Computed values

With r2SCAN, we obtain for GaAlN₂ (No. 33) a volume of 10.9 Å³/atom.